Computed values

Q: What does r²SCAN give for Al3TaO7 in P-1?
A: The calculated density is 5.88 g/cm³, the energy relative to the most stable decomposition products is 63 meV atom⁻¹ and the atomisation energy per atom is 6.70 eV per atom.

Q: What does the study of doping limits (r2SCAN+rVV10, against HSE06's band edges) give for YInSe2 in R-3m, no. 166?
A: The p-type Fermi level limit above Ev is -0.46 eV and the n-type doping limit below the conduction band minimum is 1.07 eV.